Relaxed structures from a DFT study of an SnS-type monolayer of SnS; at -2% biaxial strain

They can include metastable forms, forms that only their symmetry keeps from distorting, and reference structures, such as a clean host or a free molecule. Many lattices were held, and may come from another functional.

A free-standing sheet (2 S and 2 Sn atoms), relaxed in r2SCAN+rVV10:
4
Lattice="4.2492 0 0 0 3.8854 0 0 0 17" pbc="T T F"
S 1.002 0 6.887
Sn 2.531 1.943 7.591
Sn 4.229 0 9.409
S 1.508 1.943 10.113

A free-standing sheet (2 S and 2 Sn atoms), relaxed in r2SCAN:
4
Lattice="4.3951 0 0 0 3.8675 0 0 0 17" pbc="T T F"
S 1.057 0 6.902
Sn 2.593 1.934 7.624
Sn 0.004 0 9.376
S 1.54 1.934 10.098

A free-standing sheet (2 S and 2 Sn atoms), relaxed in PBEsol:
4
Lattice="4.0062 0 0 0 3.9638 0 0 0 17" pbc="T T F"
S 0.886 0 6.885
Sn 2.426 1.982 7.527
Sn 3.947 0 9.473
S 1.481 1.982 10.115

A free-standing sheet (2 S and 2 Sn atoms), relaxed in LDA:
4
Lattice="3.9473 0 0 0 3.9212 0 0 0 17" pbc="T T F"
S 0.861 0 6.893
Sn 2.406 1.961 7.513
Sn 3.874 0 9.487
S 1.472 1.961 10.107
